DFT results

Zr16H (space group P3m1), without spin polarization
functional: r2SCAN
crystallographic density D_x: 6.38 g/cm3
cohesive energy (E_coh): 5.50 eV atom⁻¹
total DOS at the Fermi energy: 0.864 per eV per atom

La17MnSn6O36 (space group P1)
functional: r2SCAN
crystallographic density D_x: 5.96 g/cm3
formation energy with respect to competing phases: 122 meV atom⁻¹
cohesive energy (E_coh): 6.25 eV atom⁻¹

Hf4CN (space group Imma)
functional: r2SCAN
crystallographic density D_x: 12.91 g/cm3
formation energy with respect to competing phases: 52 meV atom⁻¹
cohesive energy (E_coh): 7.34 eV atom⁻¹
total DOS at the Fermi energy: 0.61 per eV per atom

Pr2Pt4Zn3 (space group Cmce)
functional: r²SCAN+rVV10
crystallographic density D_x: 12.69 g/cm3
formation energy with respect to competing phases: 4 meV atom⁻¹
total DOS at the Fermi energy: 0.34 per eV per atom

CuSi (space group Immm)
functional: r2SCAN
crystallographic density D_x: 5.52 g/cm3
formation energy with respect to competing phases: 128 meV atom⁻¹
cohesive energy (E_coh): 4.20 eV atom⁻¹
total DOS at the Fermi energy: 0.24 per eV per atom

MgCd2ZnO4 (space group Imma)
functional: r²SCAN+rVV10
crystallographic density D_x: 7.05 g/cm3
formation energy with respect to competing phases: 70 meV atom⁻¹
cohesive energy (E_coh): 3.95 eV atom⁻¹

TiAg15 (space group P4/mmm)
functional: r2SCAN
crystallographic density D_x: 9.98 g/cm3
cohesive energy (E_coh): 2.94 eV atom⁻¹
total DOS at the Fermi energy: 0.386 per eV per atom

Sc2SeS2 (space group C2/m)
functional: r2SCAN
crystallographic density D_x: 3.47 g/cm3
formation energy with respect to competing phases: 5 meV atom⁻¹
cohesive energy (E_coh): 5.42 eV atom⁻¹

PdSe2O5 (space group C2/c)
functional: r²SCAN+rVV10
crystallographic density D_x: 4.98 g/cm3
formation energy with respect to competing phases: -9 meV atom⁻¹
cohesive energy (E_coh): 3.74 eV atom⁻¹

CrGeSbO6 (space group P42nm)
functional: r²SCAN+U
crystallographic density D_x: 6.15 g/cm3
formation energy with respect to competing phases: -1 meV atom⁻¹

Ca2Pd6Sb (space group R-3m), without spin polarization
functional: r2SCAN
crystallographic density D_x: 8.11 g/cm3
cohesive energy (E_coh): 4.15 eV atom⁻¹
total DOS at the Fermi energy: 0.311 per eV per atom

GaS (space group Pnnm)
functional: r2SCAN
crystallographic density D_x: 3.70 g/cm3
formation energy with respect to competing phases: 66 meV atom⁻¹
cohesive energy (E_coh): 3.61 eV atom⁻¹
measured: GaS (hexagonal (lamellar), P63/mmc): density = 3.86 g/cm³

Th2Mo2C3 (space group C2/m)
functional: r2SCAN
crystallographic density D_x: 10.29 g/cm3
formation energy with respect to competing phases: -68 meV atom⁻¹
cohesive energy (E_coh): 6.95 eV atom⁻¹
total DOS at the Fermi energy: 0.32 per eV per atom

NbH (space group Cmme)
functional: r2SCAN
crystallographic density D_x: 7.47 g/cm3
formation energy with respect to competing phases: 72 meV atom⁻¹
cohesive energy (E_coh): 4.59 eV atom⁻¹
total DOS at the Fermi energy: 0.21 per eV per atom
measured: NbH (phase not stated): density = 7.6 g/cm³

Hf2PdSb3 (space group P-4m2)
functional: PBEsol
crystallographic density D_x: 10.67 g/cm3
formation energy with respect to competing phases: 69 meV atom⁻¹
total DOS at the Fermi energy: 0.50 per eV per atom

Sb (space group Pm-3m), without spin polarization
functional: r²SCAN+rVV10
crystallographic density D_x: 6.97 g/cm3
cohesive energy (E_coh): 2.75 eV atom⁻¹
total DOS at the Fermi energy: 0.461 per eV per atom
measured: Sb (R-3m): density = 6.691 g/cm³ (at STP), cohesive energy = 264 kJ/mol (0 K)

NiRh3B3 (space group Pnma)
functional: r2SCAN
crystallographic density D_x: 9.73 g/cm3
formation energy with respect to competing phases: 96 meV atom⁻¹
cohesive energy (E_coh): 5.94 eV atom⁻¹
total DOS at the Fermi energy: 0.51 per eV per atom

LuPdGa2 (space group Cmcm)
functional: r²SCAN+rVV10
crystallographic density D_x: 10.04 g/cm3
formation energy with respect to competing phases: -32 meV atom⁻¹
cohesive energy (E_coh): 4.61 eV atom⁻¹
total DOS at the Fermi energy: 0.34 per eV per atom

YCu8Ga7O16 (space group C2/m), without spin polarization
functional: r²SCANh
crystallographic density D_x: 6.15 g/cm3

Li5Sn2 (space group R-3m)
functional: r2SCAN
crystallographic density D_x: 3.58 g/cm3
formation energy with respect to competing phases: 0 meV atom⁻¹
cohesive energy (E_coh): 2.49 eV atom⁻¹
total DOS at the Fermi energy: 0.15 per eV per atom
measured: density = 3.5 g/cm³ (rhombohedral, directly measured density)

Rh2CuZn3 (space group Cmmm)
functional: r²SCAN+rVV10
crystallographic density D_x: 9.98 g/cm3
formation energy with respect to competing phases: -2 meV atom⁻¹
cohesive energy (E_coh): 3.87 eV atom⁻¹
total DOS at the Fermi energy: 0.17 per eV per atom

PtSbTe (space group Pbca)
functional: r²SCAN+rVV10
crystallographic density D_x: 10.16 g/cm3
formation energy with respect to competing phases: 78 meV atom⁻¹
cohesive energy (E_coh): 4.21 eV atom⁻¹
total DOS at the Fermi energy: 0.53 per eV per atom

Cu8Ga7BO16 (space group P1)
functional: r2SCAN
crystallographic density D_x: 5.71 g/cm3
formation energy with respect to competing phases: 181 meV atom⁻¹
cohesive energy (E_coh): 4.58 eV atom⁻¹

SrV4O10 (space group P-1)
functional: r²SCAN+U
crystallographic density D_x: 3.89 g/cm3
formation energy with respect to competing phases: -8 meV atom⁻¹

Ta3MoCo2 (space group Fmm2)
functional: r2SCAN
crystallographic density D_x: 14.02 g/cm3
formation energy with respect to competing phases: 85 meV atom⁻¹
cohesive energy (E_coh): 6.61 eV atom⁻¹
total DOS at the Fermi energy: 0.79 per eV per atom

YPd5Au2 (space group I4/mmm)
functional: r2SCAN
crystallographic density D_x: 12.61 g/cm3
formation energy with respect to competing phases: 17 meV atom⁻¹
cohesive energy (E_coh): 4.43 eV atom⁻¹
total DOS at the Fermi energy: 0.35 per eV per atom

Ag2ZnSnS4 (space group I-42m)
functional: r2SCAN
crystallographic density D_x: 4.78 g/cm3
formation energy with respect to competing phases: 20 meV atom⁻¹
cohesive energy (E_coh): 3.25 eV atom⁻¹
measured: Ag2ZnSnS4 (pirquitasite, I-4): density = 4.822 g/cm³ (X-ray density, natural mineral)

SrBi3 (space group Pm-3m)
functional: r2SCAN
crystallographic density D_x: 9.21 g/cm3
formation energy with respect to competing phases: 55 meV atom⁻¹
cohesive energy (E_coh): 2.63 eV atom⁻¹
total DOS at the Fermi energy: 0.43 per eV per atom

K3NaHf2Se6 (space group C2/m), without spin polarization
functional: r²SCAN+rVV10
crystallographic density D_x: 5.09 g/cm3
cohesive energy (E_coh): 4.38 eV atom⁻¹

PrInTe2 (space group R-3m)
functional: r²SCAN+rVV10
crystallographic density D_x: 5.97 g/cm3
formation energy with respect to competing phases: 48 meV atom⁻¹
total DOS at the Fermi energy: 0.02 per eV per atom

Ca3Ir4Si4 (space group I-43m)
functional: r2SCAN
crystallographic density D_x: 8.15 g/cm3
formation energy with respect to competing phases: -11 meV atom⁻¹
cohesive energy (E_coh): 5.82 eV atom⁻¹
total DOS at the Fermi energy: 0.46 per eV per atom

HgAs2 (space group C2/m)
functional: r²SCAN+D4
crystallographic density D_x: 7.87 g/cm3
formation energy with respect to competing phases: 5 meV atom⁻¹
total DOS at the Fermi energy: 0.16 per eV per atom